Relaxed structures from a DFT study of Mn on Al's site at the As core of the perfect 60° dislocation in AlAs (F-43m)

They can include metastable forms and reference structures, such as a clean host or a free molecule. Learned potentials proposed many of the starting structures, and made any amorphous part.

The defect in the dipole's cell (Al287As288Mn, charge +2, net moment 4 μB), relaxed in r2SCAN:
576
Lattice="18.933 -19.7561 -0.9002 22.6942 19.7561 0.4501 0 0 16.0645" pbc="T T T"
As 24.823 -0.435 -0.253
As 16.132 -3.778 0.05
As 23.028 -3.707 -0.006
Al 18.364 -2.88 -0.028
Al 25.338 -2.867 -0.002
As 20.889 -6.995 0.146
Al 23.198 -6.171 0.125
As 20.658 -16.876 0.205
Al 23.021 -16.027 0.2
As 23.198 -13.562 0.229
Al 25.553 -12.757 0.246
As 25.618 -10.27 0.219
Al 20.944 -9.458 0.211
As 27.974 -6.914 0.186
Al 16.292 -6.224 0.201
Al 30.313 -5.991 0.245
As 30.36 -3.426 0.156
As 11.235 -0.912 0.249
Al 16.136 -16.066 0.262
As 16.293 -13.611 0.319
Al 18.594 -12.757 0.257
As 18.639 -10.298 0.255
Al 27.961 -9.431 0.258
As 14.044 -7.131 0.333
Al 11.675 -3.325 0.311
Al 14.087 -9.552 0.357
Al 32.902 -2.765 0.449
As 11.784 -10.32 0.502
Al 9.449 -6.44 0.611
As 40.474 -0.443 0.606
Al 35.973 0.427 0.642
As 7.128 -7.09 0.717
As 9.433 -4.048 0.744
As 33.581 -0.368 0.705
As 36.522 2.848 0.78
Al 5.114 -2.856 0.854
Al 32.187 3.936 0.949
Al 34.488 7.023 0.895
As 5.601 -0.415 1.031
Al 1.207 0.448 1.046
As 32.168 6.336 1.002
Al 7.936 0.437 1.076
As 8.806 2.783 1.141
As 29.924 3.108 1.066
Al 29.836 10.254 1.098
As 11.309 6.046 1.248
Al 27.577 7.067 1.173
As 27.534 9.489 1.195
Al 11.323 3.523 1.306
As 25.322 6.179 1.299
Al 13.657 6.94 1.317
As 20.677 9.441 1.332
As 13.671 9.457 1.254
Al 16.02 10.275 1.316
Al 22.984 10.281 1.297
As 23.038 12.741 1.325
As 16.089 12.761 1.315
Al 25.34 13.597 1.276
Al 25.457 3.735 1.362
As 18.405 6.146 1.381
Al 20.717 6.978 1.365
Al 18.449 13.563 1.351
As 18.656 16.029 1.409
As 25.502 16.055 1.353
Al 21.029 16.878 1.41
As 16.238 2.828 1.464
As 23.213 2.854 1.469
Al 18.555 3.681 1.475
As 14.445 -0.54 1.675
As 21.36 -0.442 1.74
As 28.265 -0.37 1.739
Al 16.692 0.38 1.675
Al 23.626 0.419 1.717
As 19.528 -3.718 2.011
As 26.624 -3.653 2.049
Al 15.001 -2.933 2.032
Al 21.81 -2.88 1.976
Al 30.256 0.913 2.005
As 24.405 -6.974 2.15
Al 19.718 -6.175 2.147
Al 28.97 -2.765 2.098
Al 19.546 -16.038 2.223
Al 22.05 -12.739 2.24
As 22.109 -10.272 2.223
Al 24.437 -9.45 2.22
As 17.436 -7.023 2.219
Al 26.733 -6.132 2.174
As 17.219 -16.911 2.26
As 19.725 -13.579 2.26
Al 15.197 -12.763 2.342
As 29.121 -10.306 2.287
Al 17.5 -9.476 2.27
As 31.484 -6.885 2.281
As 12.87 -4.013 2.276
As 15.216 -10.324 2.368
Al 12.913 -6.419 2.373
Al 33.868 -6.138 2.418
Al 10.631 -9.563 2.534
As 34.036 -3.657 2.465
Al 36.472 -2.872 2.523
As 10.614 -7.155 2.592
As 37.029 -0.447 2.642
Al 39.402 0.415 2.625
Al 6.033 -6.244 2.741
Al 8.362 -3.126 2.742
As 6.076 -3.805 2.838
As 11.138 -0.803 2.784
Al 32.66 0.69 2.752
Al 35.519 3.775 2.807
As 33.226 3.059 2.931
As 35.593 6.202 2.886
As 8.76 -0.697 3.045
Al 31.029 7.094 3.031
As 2.281 -0.411 3.056
Al 4.639 0.467 3.087
As 5.226 2.886 3.111
Al 7.645 3.668 3.146
Al 28.774 3.899 3.103
As 30.995 9.504 3.088
As 7.776 6.147 3.166
As 28.737 6.308 3.165
Al 10.148 6.933 3.243
Al 12.51 10.341 3.242
Al 26.406 10.302 3.219
As 12.579 2.812 3.35
As 14.873 6.124 3.346
Al 24.172 7.002 3.313
As 17.19 9.441 3.332
As 24.122 9.452 3.298
Al 19.522 10.264 3.341
As 26.429 12.74 3.269
Al 21.921 13.573 3.345
As 26.606 2.902 3.373
Al 14.969 3.63 3.434
As 21.887 6.154 3.376
Al 17.212 6.962 3.377
As 19.592 12.733 3.356
As 22.128 16.034 3.411
Al 24.459 16.912 3.388
As 19.764 2.854 3.503
Al 22.048 3.7 3.464
Mn 13.195 0.393 3.637
As 17.891 -0.444 3.73
Al 20.166 0.411 3.716
Al 27.049 0.491 3.702
As 24.823 -0.435 3.764
As 23.028 -3.706 4.014
Al 18.352 -2.878 4
Al 25.338 -2.866 4.016
Al 23.199 -6.17 4.144
As 16.104 -3.75 4.092
Al 11.644 -3.081 4.127
As 20.661 -16.875 4.225
Al 23.027 -16.029 4.228
As 23.201 -13.564 4.249
As 25.62 -10.271 4.24
Al 20.946 -9.457 4.23
As 20.89 -6.993 4.165
As 27.975 -6.912 4.205
Al 16.286 -6.2 4.225
As 30.36 -3.425 4.173
Al 16.136 -16.064 4.28
As 16.294 -13.609 4.338
Al 18.595 -12.755 4.276
Al 25.556 -12.759 4.272
As 18.641 -10.296 4.275
Al 27.961 -9.429 4.279
Al 30.314 -5.99 4.263
Al 14.083 -9.525 4.396
As 14.036 -7.096 4.4
As 11.786 -10.311 4.523
Al 32.902 -2.765 4.466
Al 9.482 -6.339 4.607
As 40.481 -0.442 4.626
As 7.161 -7.036 4.726
As 9.457 -3.915 4.706
As 33.58 -0.367 4.722
Al 35.972 0.428 4.66
As 36.522 2.849 4.798
Al 5.165 -2.844 4.888
Al 34.489 7.03 4.914
Al 32.187 3.941 4.966
As 32.17 6.342 5.019
As 5.777 -0.42 5.066
Al 1.215 0.447 5.073
Al 8.186 0.432 5.131
As 29.924 3.113 5.083
Al 29.855 10.295 5.113
As 8.851 2.817 5.159
Al 27.586 7.085 5.19
As 27.552 9.512 5.211
Al 11.352 3.554 5.331
As 11.319 6.07 5.285
As 25.331 6.19 5.316
Al 13.667 6.952 5.336
As 20.682 9.444 5.348
As 13.676 9.466 5.269
Al 16.025 10.28 5.333
Al 22.989 10.286 5.314
As 23.049 12.747 5.342
As 16.092 12.765 5.331
Al 25.353 13.605 5.296
Al 25.461 3.743 5.379
As 18.407 6.149 5.396
Al 20.72 6.981 5.38
Al 18.452 13.566 5.368
As 18.659 16.031 5.426
As 25.54 16.064 5.378
Al 21.033 16.879 5.43
As 16.24 2.836 5.473
As 23.217 2.859 5.485
Al 18.558 3.683 5.488
As 14.414 -0.551 5.654
Al 16.661 0.385 5.695
Al 23.628 0.424 5.734
As 21.363 -0.437 5.759
As 28.265 -0.367 5.755
As 19.524 -3.714 6.031
Al 21.807 -2.876 5.994
Al 30.255 0.918 6.022
As 26.625 -3.652 6.066
Al 14.942 -2.922 6.083
Al 28.97 -2.763 6.115
Al 19.548 -16.037 6.24
As 22.111 -10.273 6.24
Al 24.439 -9.451 6.239
As 17.433 -7.015 6.237
As 24.406 -6.974 6.168
Al 19.716 -6.172 6.166
Al 26.733 -6.132 6.192
As 17.221 -16.911 6.276
As 19.727 -13.578 6.278
Al 22.052 -12.74 6.258
As 29.122 -10.303 6.309
Al 17.5 -9.468 6.286
As 31.486 -6.884 6.298
As 12.693 -3.772 6.261
Al 15.196 -12.759 6.358
As 15.218 -10.32 6.388
Al 12.854 -6.226 6.37
Al 33.869 -6.137 6.434
Al 10.633 -9.521 6.541
As 34.038 -3.656 6.481
Al 36.474 -2.871 6.539
As 10.602 -7.104 6.597
Al 39.405 0.415 6.642
As 37.032 -0.446 6.658
Al 6.062 -6.212 6.762
Al 8.468 -3.07 6.795
Al 32.658 0.692 6.768
Al 35.518 3.778 6.823
As 6.161 -3.773 6.862
As 33.226 3.061 6.947
As 35.593 6.206 6.902
Al 31.034 7.111 7.045
As 9.097 -0.71 7.069
As 2.326 -0.412 7.061
Al 4.708 0.444 7.097
As 5.244 2.876 7.128
Al 28.777 3.908 7.118
As 31.002 9.524 7.102
Al 7.666 3.651 7.179
As 7.784 6.136 7.187
As 28.742 6.318 7.181
Al 26.417 10.316 7.235
Al 10.151 6.937 7.275
Al 24.176 7.01 7.328
As 17.197 9.451 7.348
As 24.131 9.461 7.313
Al 12.512 10.342 7.261
As 26.453 12.757 7.285
As 12.672 2.757 7.351
As 26.609 2.907 7.389
Al 15.001 3.664 7.445
As 14.888 6.144 7.362
As 21.891 6.16 7.391
Al 17.221 6.975 7.393
Al 19.528 10.272 7.357
As 19.598 12.738 7.372
Al 21.928 13.578 7.36
As 22.141 16.038 7.426
Al 24.476 16.915 7.403
As 19.765 2.859 7.519
Al 22.049 3.704 7.48
Al 13.207 0.31 7.567
As 17.887 -0.438 7.741
Al 20.161 0.415 7.73
Al 27.049 0.495 7.718
As 24.823 -0.431 7.782
As 23.027 -3.703 8.029
Al 18.331 -2.873 8.011
Al 25.338 -2.863 8.032
As 16.081 -3.756 8.107
As 20.668 -16.878 8.238
Al 23.035 -16.038 8.239
Al 20.945 -9.454 8.244
As 20.89 -6.991 8.181
As 27.975 -6.914 8.222
Al 16.273 -6.201 8.242
Al 23.198 -6.168 8.16
As 30.36 -3.425 8.188
Al 16.135 -16.064 8.293
As 23.205 -13.57 8.264
Al 18.594 -12.752 8.289
Al 25.56 -12.768 8.289
As 18.641 -10.292 8.289
As 25.623 -10.277 8.257
Al 27.962 -9.431 8.3
Al 30.314 -5.991 8.279
As 16.295 -13.61 8.35
Al 14.066 -9.483 8.387
As 14 -7.043 8.366
Al 11.636 -3.016 8.372
As 11.169 -0.63 8.402
As 11.779 -10.295 8.529
Al 32.901 -2.765 8.481
Al 9.458 -6.364 8.64
As 40.496 -0.443 8.636
As 33.579 -0.367 8.736
Al 35.969 0.429 8.673
As 7.144 -7.056 8.751
As 9.457 -3.973 8.766
As 36.522 2.849 8.811
Al 5.183 -2.841 8.902
Al 34.488 7.044 8.924
Al 32.188 3.946 8.98
As 32.171 6.348 9.032
As 5.805 -0.434 9.097
Al 8.253 0.345 9.103
Al 1.24 0.442 9.076
As 29.926 3.115 9.097
Al 29.846 10.284 9.132
As 8.87 2.765 9.176
Al 27.582 7.08 9.206
As 27.545 9.505 9.228
Al 11.366 3.488 9.322
As 11.333 6.026 9.289
As 25.328 6.188 9.332
As 13.676 9.462 9.286
Al 16.025 10.28 9.349
Al 22.993 10.29 9.329
As 16.093 12.765 9.347
Al 25.361 13.607 9.31
Al 25.458 3.742 9.395
As 18.413 6.157 9.412
Al 13.667 6.946 9.35
Al 20.724 6.987 9.397
As 20.686 9.449 9.364
As 23.055 12.749 9.357
Al 18.454 13.567 9.383
As 18.663 16.032 9.441
As 25.556 16.063 9.39
Al 21.04 16.88 9.442
As 16.252 2.852 9.489
As 23.215 2.859 9.501
Al 18.565 3.694 9.507
As 14.427 -0.507 9.673
Al 16.677 0.407 9.711
As 21.357 -0.437 9.775
As 28.267 -0.366 9.77
Al 23.624 0.424 9.751
As 19.516 -3.713 10.038
Al 21.801 -2.876 10.005
Al 30.256 0.92 10.037
As 26.626 -3.65 10.08
Al 14.928 -2.913 10.099
Al 28.971 -2.762 10.13
Al 19.546 -16.037 10.248
As 17.427 -7.017 10.248
As 24.407 -6.973 10.181
Al 19.71 -6.171 10.177
Al 26.733 -6.13 10.206
As 17.22 -16.913 10.287
As 19.726 -13.579 10.288
Al 22.05 -12.738 10.267
As 22.11 -10.272 10.252
As 29.125 -10.323 10.321
Al 17.496 -9.469 10.299
Al 24.438 -9.45 10.251
As 31.484 -6.889 10.314
Al 15.193 -12.752 10.362
As 15.209 -10.312 10.375
Al 12.868 -6.289 10.408
Al 33.867 -6.139 10.45
As 12.746 -3.869 10.361
As 34.035 -3.658 10.495
Al 10.629 -9.538 10.562
As 10.602 -7.13 10.62
Al 36.471 -2.872 10.55
Al 39.4 0.414 10.644
As 37.028 -0.448 10.667
Al 6.052 -6.22 10.784
Al 8.449 -3.094 10.826
Al 32.66 0.693 10.782
Al 35.518 3.781 10.835
As 6.141 -3.782 10.892
As 35.591 6.209 10.911
As 33.227 3.062 10.96
As 2.327 -0.414 11.078
Al 4.713 0.437 11.101
As 5.246 2.869 11.143
Al 28.775 3.903 11.134
Al 31.031 7.103 11.062
As 30.997 9.513 11.119
As 9.04 -0.726 11.178
Al 7.675 3.623 11.181
As 7.789 6.115 11.2
As 28.739 6.312 11.196
Al 10.159 6.908 11.278
Al 24.174 7.008 11.345
As 24.128 9.459 11.33
Al 12.51 10.336 11.276
Al 26.412 10.311 11.252
As 26.444 12.751 11.304
As 12.663 2.743 11.373
As 26.607 2.905 11.405
As 14.885 6.135 11.378
As 21.89 6.159 11.408
Al 17.218 6.972 11.409
As 17.195 9.447 11.364
Al 19.527 10.27 11.372
As 19.598 12.737 11.387
Al 21.928 13.577 11.374
As 22.143 16.037 11.439
Al 24.481 16.913 11.412
As 19.765 2.86 11.537
Al 14.997 3.653 11.462
Al 22.048 3.704 11.498
Al 13.152 0.299 11.582
Al 20.157 0.416 11.749
Al 27.05 0.493 11.733
As 17.882 -0.439 11.76
As 24.824 -0.432 11.795
As 23.028 -3.705 12.038
Al 18.341 -2.874 12.028
Al 25.337 -2.864 12.045
As 16.095 -3.747 12.119
As 20.66 -16.876 12.248
Al 23.026 -16.028 12.24
As 20.889 -6.994 12.19
As 27.975 -6.915 12.235
Al 23.197 -6.169 12.172
As 30.361 -3.426 12.204
Al 16.135 -16.065 12.305
As 23.199 -13.563 12.273
Al 18.594 -12.757 12.302
Al 25.556 -12.764 12.29
As 18.64 -10.299 12.299
As 25.621 -10.275 12.266
Al 20.943 -9.457 12.256
Al 27.962 -9.433 12.306
Al 16.276 -6.199 12.256
Al 30.314 -5.992 12.294
As 16.292 -13.61 12.357
Al 14.08 -9.528 12.403
As 14.028 -7.104 12.383
Al 11.633 -3.06 12.393
As 11.783 -10.313 12.545
Al 32.902 -2.765 12.497
As 11.146 -0.681 12.458
As 40.472 -0.444 12.643
Al 9.457 -6.392 12.659
Al 35.972 0.428 12.687
As 7.139 -7.07 12.768
As 9.452 -4.001 12.792
As 33.58 -0.367 12.751
As 36.521 2.849 12.825
Al 5.162 -2.847 12.922
Al 34.488 7.029 12.94
Al 32.187 3.938 12.996
As 32.169 6.339 13.048
As 5.76 -0.434 13.139
Al 1.203 0.448 13.07
As 29.925 3.108 13.113
Al 29.842 10.271 13.148
Al 8.202 0.344 13.18
As 8.854 2.755 13.21
Al 27.579 7.074 13.222
As 27.54 9.497 13.245
Al 11.353 3.468 13.343
As 11.329 6.01 13.309
As 25.325 6.184 13.348
As 13.673 9.455 13.302
Al 22.987 10.285 13.345
Al 25.35 13.601 13.327
Al 25.457 3.739 13.411
As 18.407 6.15 13.429
Al 13.662 6.938 13.365
Al 20.719 6.982 13.413
As 20.68 9.444 13.38
Al 16.022 10.275 13.364
As 23.046 12.745 13.374
As 16.09 12.761 13.362
Al 18.45 13.564 13.397
As 25.538 16.058 13.41
As 16.242 2.84 13.509
As 23.214 2.857 13.518
Al 18.558 3.686 13.524
As 18.655 16.029 13.454
Al 21.029 16.878 13.45
As 14.395 -0.521 13.698
Al 16.663 0.392 13.73
As 21.364 -0.44 13.787
As 28.265 -0.369 13.786
Al 23.628 0.423 13.765
As 19.533 -3.719 14.048
Al 21.812 -2.878 14.019
As 26.624 -3.653 14.095
Al 14.95 -2.924 14.12
Al 28.97 -2.765 14.145
Al 30.256 0.914 14.052
As 24.405 -6.974 14.195
Al 19.717 -6.176 14.192
Al 26.732 -6.133 14.22
As 17.218 -16.911 14.304
Al 19.546 -16.039 14.265
As 19.724 -13.58 14.306
Al 22.049 -12.739 14.283
As 22.108 -10.272 14.268
As 29.121 -10.311 14.331
Al 17.501 -9.48 14.311
Al 24.436 -9.451 14.264
As 17.437 -7.028 14.255
As 31.484 -6.888 14.329
As 12.791 -3.949 14.33
Al 15.198 -12.771 14.381
As 15.219 -10.337 14.397
Al 12.885 -6.363 14.408
Al 33.868 -6.139 14.466
As 34.036 -3.658 14.512
Al 10.63 -9.563 14.578
As 10.604 -7.156 14.637
Al 36.472 -2.872 14.568
As 37.03 -0.447 14.686
Al 39.403 0.415 14.666
Al 6.043 -6.238 14.797
Al 8.432 -3.143 14.841
Al 32.66 0.689 14.799
As 6.122 -3.798 14.909
Al 35.518 3.774 14.853
As 35.592 6.201 14.93
As 33.226 3.058 14.978
As 2.252 -0.411 15.08
Al 4.598 0.471 15.076
Al 28.774 3.897 15.15
Al 31.029 7.091 15.077
As 30.994 9.5 15.134
As 5.222 2.885 15.15
Al 7.647 3.657 15.185
As 7.776 6.139 15.209
As 28.737 6.305 15.212
As 8.957 -0.758 15.292
Al 10.147 6.926 15.279
As 24.122 9.454 15.346
Al 12.509 10.338 15.29
Al 26.407 10.304 15.268
As 26.435 12.744 15.32
As 12.643 2.735 15.421
As 26.606 2.901 15.421
As 14.877 6.128 15.396
As 21.886 6.156 15.424
Al 17.213 6.965 15.426
Al 24.171 7.003 15.361
As 17.19 9.442 15.38
Al 19.522 10.265 15.389
As 19.59 12.732 15.403
Al 21.917 13.572 15.389
Al 24.446 16.91 15.419
Al 14.994 3.648 15.486
Al 22.046 3.701 15.514
As 22.118 16.033 15.453
As 19.763 2.856 15.553
Al 13.29 0.344 15.692
Al 27.049 0.49 15.75
As 17.897 -0.448 15.765
Al 20.167 0.413 15.759
